Computed values

1. AsLaTe (Pnma, no. 62): r²SCAN+rVV10 bulk over shear modulus 1.64, longitudinal sound speed 4.17 km/s, transverse sound speed 2.41 km/s, mean sound speed 2.68 km/s, Debye temperature 261 K, minimum lattice thermal conductivity 0.54 W/(m K)
2. Li2BeSiO4 (C2221): DFT (r2SCAN) electron effective mass 0.58 m_e
3. Hg (Cmmm, no. 65): DFT (r2SCAN) wavelength (dip in reflectance) 690 nm, reflectance (dip in reflectance) 27 %
4. Ti4CO5 (C2/m): r²SCAN+U absorption of a small sphere in water (400 to 700 nm) 12 μm²/μm³, absorption of a small sphere in water (700 to 1350 nm) 16 μm²/μm³
5. FeGa$_{2}$Ru$_{3}$ (P4/mmm, no. 123): DFT (r2SCAN) formation energy -0.23 eV/atom
6. Zr5MoN6 (C2/m): DFT (r2SCAN) electrons per atom (filled shells, Zr 4d) 2.4, band centre from the Fermi level (filled shells, Zr 4d) -4.71 eV, electrons per atom (filled shells, Mo 4d) 4.8, band centre from the Fermi level (filled shells, Mo 4d) -3.24 eV, electrons per atom (filled shells, N 2p) 4.1, band centre from the Fermi level (filled shells, N 2p) -5.57 eV
7. C$_{14}$H$_{10}$BrN$_{3}$O$_{3}$ (P1, no. 1): r²SCAN+rVV10 energy above hull 401 meV/atom, cohesive energy 5.07 eV/atom, density 1.78 g/cm³
8. Ac$_{2}$Cl$_{7}$K (R$\bar{3}$m, no. 166): r²SCAN+rVV10 electron mass (in the ab plane) 1.4 m_e, electron mass (along c) 3.1 m_e